Computed values

Q: What does DFT-HSE06 give for Ge on Si's site next to a vacancy of C in 4H-SiC (P63mc) (4H polytype, charge -1, spin 1/2, on the hexagonal site of C and the hexagonal site of Si, about C1 symmetry, nucleus: C with 4 Si at 1.87 to 1.89 Å, 4.81 Å from the atom with the most spin)?
A: The A_iso(¹³C) is 21.4 MHz, the ¹³C anisotropic hyperfine parameter b (A∥ = a + 2b) is 3.13 MHz, the integrated spin magnetization in the atom's Voronoi volume is 0.033 electrons, the s-projected spin magnetization within the atom's PAW sphere is 0.003 electrons and the l = 1 component of the spin population in the atom's PAW sphere is 0.016 electrons.